| Compound | Case | Theory | Remark | net Ru atom uptake per ALD cycle at 100 °C [atoms/nm²] |
|---|---|---|---|---|
| thermal ALD of Ru on Ru(0001) from [RuCl2(CO)3]2, then CH3CH2I, then H2 | doses: 10 Pa for 2 s then 100 Pa for 10 s then 100 Pa for 10 s, with 5 s purges | a mean-field microkinetic model on optB88-vdW//rev-vdW-DF2 (worse than guessing on published processes) | this model missed its lab check; the model has no sink for the precursor's carbon, so any that stays limits growth; no growth of Ru; that may be false, as this functional puts deposition too far uphill; not yet steady | 0.049 |